HfMoGe2 (space group Imm2); MS-PBEl; density of states within about 0.2 eV of the Fermi energy 0.830 states/eV per atom; average vF 2.462 10⁵ m/s
AlB2-type tantalum diboride; HISS+SOC; computed bandgap energy 0.00 eV [experiment: band gap 0 eV (metallic, no gap)]